First-principles data

Calculations on BaGe4N7Y (P63mc) with r2SCAN yield a stiffness coefficient c11 of 280 GPa, a stiffness coefficient c12 of 98.0 GPa, a stiffness coefficient c13 of 90.0 GPa, a stiffness coefficient c33 of 299 GPa and a stiffness coefficient c44 of 88.9 GPa.
With r2SCAN, we obtain for CrNi4 (I4/m) a stiffness coefficient c16 of -39.3 GPa.